Computed values

RPBE run on ordered Hf0.5Ti0.5Si2 (F222, no. 22) finished: density of states within about 0.2 eV of the Fermi level = 0.342 states/eV per atom
r2SCAN meta-GGA run on Ti3HfCN3 (R3m), Nb substituting for Ti (site 1 of 3), under +4.5% of biaxial strain in the (0001) plane, 1 in 12 finished: density of states within about 0.4 eV of the Fermi level = 0.358 states/eV per atom
PET-OMat-S (machine-learned potential) run on titanium vanadium oxide (TiVO4) (P-42_1m, no. 113), (100) surface, 6.8 Å thin film finished: surface energy = 0.75 J/m2
vdW-DF-cx run on ordered Sn0.5Ge0.5Se (P2_1/m, no. 11), freestanding sheet, 1L nanosheet (remark: doubtful) finished: ionization energy = 4.36 eV